Crystal & Space group & Functional & Largest spin moment on one atom [μB] \\
\hline
orthorhombic F4MgNi & Cmmm & LDA+U & 1.831 \\